Calculated properties

r2SCAN run on Ti6CO3N2 (No. 12), (0 0 1) surface, outermost layer a half-occupied layer of N, subsurface Ti, O, Ti and C and, on the other side, outermost layer a half-occupied layer of N, subsurface Ti, O, Ti and N finished: mean surface energy = 2.36 J/m², mean tensile surface stress averaged over directions = 2.6 N/m